We ran r²SCAN on Y2Al3 (Immm) and found that its magnetization M is 0.2 μB per atom.
We ran r²SCAN on Sc5Zr4Zn (P4/mmm) and found that its unscreened plasma energy of the conduction electrons is 2.73 eV, its lowest unscreened intraband plasma energy over electric-field directions is 1.57 eV, its position of the lowest plasmon resonance is 14.71 eV, its plasmonic quality factor −ε1/ε2 at 633 nm is 0.13, its solar energy absorption of an opaque layer is 40 % and its T_lum (film thickness 10 nm) is 28 %.
We ran r²SCAN on ordered ZrSb0.5P0.5 (P63/mmc) and found that its absorption cross section per particle volume (C_abs/V) for a small sphere immersed in water, 400 to 700 nm is 12 μm²/μm³ and its absorption cross section per particle volume (C_abs/V) for a small sphere immersed in water, 700 to 1350 nm is 5.9 μm²/μm³.
When RbCeCu2F8 (I422) is calculated with r2SCAN+U, the copper 3d occupation number per atom is 9.2, the Cu 3d-band center vs. VBM (occupied states) is -3.20 eV, the fluorine 2p occupation number per atom is 5.6 and the F 2p-band center vs. VBM (occupied states) is -5.19 eV.